Simulation summary

Mg2CdTe3 in Cc, ion: Mg, by: interstitial, directions: 1 by a search for hops corrected in HSE06 (with a learned potential, which alone relaxed some or all structures) → HSE06 migration barrier of interstitial Mg along the lowest-energy path 0.71 eV